Within transition-state theory on optB88-vdW//r2SCAN+rVV10, the reaction [C5H14NSi]* + Cu(hfac)2 → hfac* + [C5H14NSi]Cu(hfac)* (Cu(hfac)2 = bis(hexafluoroacetylacetonato)copper) at a full inhibitor layer of (dimethylamino)trimethylsilane (bound by SiMe3(NMe2) → SiC5H14N* + ½ H2; 1.9 per nm²) on clean Ru(0001) (surface cell area 1.57 nm², p = 10 Pa) (remark: not checked against measurements; from a constrained structure, not a true saddle; the adsorbed precursor is ionized, so this holds only at about one per cell; with estimated vibrations) is found to have a log10 of the rate constant from the adsorbed state in s⁻¹ at 250 °C of 4.2.

The reaction O-H* + HfCl4 → O-HfCl3* + HCl at a full inhibitor layer of aniline (bound by aniline + OH* → C6H6N* + H2O; 4.6 per nm²), less one molecule per cell, on hydroxylated monoclinic HfO2(-111), with 2.3 terminal OH and 2.3 bridging OH per nm² (1.31 nm² cell, gas at 10 Pa) was studied in transition-state theory on HSE06-D3(BJ)//r2SCAN+rVV10 (remark: not checked against measurements; with estimated vibrations), where its log10 of the rate constant from the adsorbed state in s⁻¹ at 250 °C equals 5.7.

The reaction [C6H6N]* + Ru(EtCp)2 → EtCp* + [C6H6N]Ru(EtCp) (Ru(EtCp)2 = bis(ethylcyclopentadienyl)ruthenium) at a full inhibitor layer of aniline (bound by aniline → C6H6N* + ½ H2; 3.9 per nm²) on bare Cu(100) (1.01 nm² cell, gas at 10 Pa) was studied in transition-state theory on rev-vdW-DF2//r2SCAN+rVV10 (remark: not checked against measurements; a higher saddle may lie on the way; a surface atom is drawn up, over an unknown barrier; an inhibitor lifts off the surface, over an unknown barrier; crowded by its periodic images; from a constrained structure, not a true saddle; the true top may be higher; with estimated vibrations), where its log10 of the rate constant from the adsorbed state in s⁻¹ at 250 °C equals -25.2.

The reaction Ru(cymene)(chd) → Ru(cymene)* + chd* (Ru(cymene)(chd) = (1,3-cyclohexadiene)(p-cymene)ruthenium) at a full inhibitor layer of acetic acid (bound by AcOH → C2H3O2* + ½ H2; 5.6 per nm²), less one molecule per cell, on clean TiN(100) (surface cell area 1.78 nm², p = 10 Pa) was studied in transition-state theory on optB88-vdW//r2SCAN+rVV10 (remark: not checked against measurements; from a constrained structure, not a true saddle; with estimated vibrations), where its log10 of the rate constant from the adsorbed state in s⁻¹ at 250 °C equals -37.6.

The reaction Hf(NMe2)4 → Hf(NMe2)3* + NMe2* (Hf(NMe2)4 = tetrakis(dimethylamido)hafnium) at a full inhibitor layer of butanethiol (bound by BuSH → C4H9S* + ½ H2; 6.1 per nm²) on clean W(110) (surface cell area 1.48 nm², p = 10 Pa) was studied in transition-state theory on rev-vdW-DF2//r2SCAN+rVV10 (remark: not checked against measurements; from a constrained structure, not a true saddle; with estimated vibrations), where its log10 of the rate constant from the adsorbed state in s⁻¹ at 250 °C equals -79.3.

Within transition-state theory on optB88-vdW//r2SCAN+rVV10, the reaction O-H* + Ru(tmm)(CO)3 → O-Ru(CO)3(tmm·H)* (Ru(tmm)(CO)3 = tricarbonyl(trimethylenemethane)ruthenium) at a full inhibitor layer of phenol (bound by phenol + OH* → C6H5O* + H2O; 4.1 per nm²), less one molecule per cell, on amorphous SiO2 with 4.1 OH/nm² (surface cell area 1.45 nm², p = 10 Pa) (remark: not checked against measurements; from a constrained structure, not a true saddle; one patch of a glass that a learned potential made; the slab has a lower form; with estimated vibrations) is found to have a log10 of the rate constant from the adsorbed state in s⁻¹ at 250 °C of -5.1.